Formula, System, Method, Remark, Result
amorphous phase of InGaZnO4 (3 K/ps quench), "O atom (neighbours Zn at 1.94 Å (which has 4 O), Zn at 2.05 Å (4 O), In at 2.19 Å (6 O), Zn at 2.22 Å (5 O); 2.35 Å from the defect) at interstitial H (charge 0; as H on metal; nearest metals Zn at 1.8 Å, Zn at 2.1 Å, In at 2.6 Å, Zn at 2.8 Å and In at 3.1 Å)", r²SCAN, a learned potential made the glass; the structure isn't a minimum in HSE06; this form is never the stable one in HSE06, net s spin on the atom (in its PAW sphere) 0.003 electrons; net p spin on the atom (in its PAW sphere) 0.095 electrons
amorphous In-Zn oxide (In:Zn = 2:1), "O atom (neighbours Zn at 1.95 Å (which has 4 O), In at 2.15 Å (6 O), In at 2.22 Å (4 O), In at 2.23 Å (6 O); 3.39 Å from the defect) at an O vacancy (charge +1; the missing O was bonded to 4 In; nearest metals In at 2.0 Å, In at 2.3 Å, In at 2.4 Å, In at 2.8 Å and Zn at 3.7 Å)", r²SCAN, a learned potential made the glass; the structure isn't a minimum in HSE06; it may ionize in a larger cell; this form is never the stable one in HSE06, net s spin on the atom (in its PAW sphere) 0.003 electrons; net p spin on the atom (in its PAW sphere) 0.037 electrons
amorphous Ga-Zn oxide (Ga:Zn = 1:1), "O atom (neighbours Ga at 1.83 Å (which has 4 O), Zn at 2.07 Å (4 O), Zn at 2.07 Å (4 O), Zn at 2.08 Å (3 O); 3.25 Å from the defect) at an O vacancy (charge +1; the missing O was bonded to 2 Ga and 1 Zn; nearest metals Ga at 1.5 Å, Ga at 2.0 Å, Zn at 2.1 Å, Ga at 3.3 Å and Ga at 3.4 Å)", HSE06 on r²SCAN geometries, a learned potential made the glass; this form is never the stable one in HSE06, net s spin on the atom (in its PAW sphere) 0.004 electrons; net p spin on the atom (in its PAW sphere) 0.048 electrons
amorphous InZnO_x (In/Zn = 1/5), "In atom (neighbours O at 2.06, 2.11, 2.19 and 2.19 Å; nearest metal Zn at 2.68 Å; 2.32 Å from the defect) with the most spin in its sphere at an O vacancy (charge +1; the missing O was bonded to 2 In and 2 Zn; nearest metals Zn at 2.0 Å, In at 2.3 Å, Zn at 2.5 Å, In at 2.9 Å and Zn at 3.3 Å)", HSE06 on r²SCAN geometries, a learned potential made the glass; it may ionize in a larger cell; this form is never the stable one in HSE06, net s spin on the atom (in its PAW sphere) 0.078 electrons; net p spin on the atom (in its PAW sphere) 0.031 electrons; net d spin on the atom (in its PAW sphere) 0.013 electrons